| formula | symmetry | system | lab value | theory | result |
|---|---|---|---|---|---|
| tetragonal CdGa2Se4 | P-42m, tetragonal | - | CdGa2Se4 (I-4): electronic permittivity 6.2 (along c) | r2SCAN meta-GGA | lowest zone-centre optic mode frequency (negative when imaginary) 59.63 cm^-1; orientationally averaged electronic relative permittivity ε_r,∞ 6.584; n_∞ (orientational average) 2.566 |
| CsKAuP | P21/m | at 2 GPa | - | DFT (PBEsol) | average volume per atom 28.2 Å³/atom |